Calculated properties

Compound, Case, Functional, Remark, ²⁷Al isotropic hyperfine coupling constant [MHz], b(²⁷Al) = (A_∥ − A_iso)/2 [MHz]
2H-AlN, "aluminum-site tungsten, charge -1, spin 2, about Cs symmetry, nucleus: Al with 4 N at 1.85 to 1.90 Å, 3.17 Å from the atom with the most spin, mean of 2 alike", DD-PBE0 on HSE06 geometries, sensitive to the k-mesh; the isotropic part lacks core polarization, 7.99, 0.58